{"compound": "4H-SiC", "space_group": "P63mc", "system": "Si on C's site next to interstitial O, 4H polytype, charge +2, on the C site with 4 Si at 1.88 to 1.90 Å", "method": "r²SCAN", "remark": "such values missed their lab check", "initial-state C 1s binding-energy shift from the perfect crystal (one atom 3.4 Å from the defect's centre, the lower in value of 2 sorts there) [eV]": 0.56, "initial-state C 1s binding-energy shift from the perfect crystal (one atom 3.4 Å from the defect's centre, the higher in value of 2 sorts there) [eV]": 1.04}
{"compound": "diamond (carbon)", "system": "H-Ge pair (H_i–Ge_C), charge +1", "method": "r²SCAN", "remark": "such values missed their lab check", "initial-state C 1s binding-energy shift from the perfect crystal (one atom 2.2 Å from the defect's centre, the 2nd highest in value of 3 sorts there) [eV]": 1.05, "initial-state C 1s binding-energy shift from the perfect crystal (one atom 2.2 Å from the defect's centre, the highest in value of 3 sorts there) [eV]": 1.30, "initial-state C 1s binding-energy shift from the perfect crystal (one atom 2.4 Å from the defect's centre) [eV]": 1.03, "initial-state C 1s binding-energy shift from the perfect crystal (one atom 2.7 Å from the defect's centre) [eV]": 1.14, "initial-state C 1s binding-energy shift from the perfect crystal (one atom 2.9 Å from the defect's centre) [eV]": -0.36, "initial-state C 1s binding-energy shift from the perfect crystal (one atom 3.0 Å from the defect's centre) [eV]": 1.07}